formula	system	theory	remark	chemisorption or physisorption energy (negative if bound) [eV]
N2 coadsorbed with EtCp on Mo(110) (EtCp preadsorbed at 2.3 nm⁻²)	1.75 nm² cell	rev-vdW-DF2	this method missed its lab check on clean surfaces	-1.37